Calculated properties

Q: What does PET-OMat-S (machine-learned potential) give for Ag5Ge2 [R-3m, no. 166] (+1% biaxial strain in the (10-10) plane)?
A: The strain-induced change in total energy is 0.591 meV/atom and the mean in-plane stress (negative in compression) is 0.521 GPa.

Q: What does HSEsol give for TiCr3O6 [R3, no. 146]?
A: The maximum local spin moment is 2.377 Bohr magnetons.

Q: What does r2SCAN give for SiSn [I-4m2, no. 119] (at 6 GPa)?
A: The a-axis lattice constant is 5.212 Å, the lattice parameter c is 2.955 Å, the ρ_calc is 6.072 g/cc, the avg. NN distance rNN is 2.709 Å, the shortest Si nearest-neighbour distance is 2.709 Å and the longest Si bond length in the first coordination shell is 2.955 Å.

Q: What does PBEsol give for Si2GeN4 [P1, no. 1] (+0.5% uniaxial strain along [010])?
A: The low-frequency dielectric constant is 9.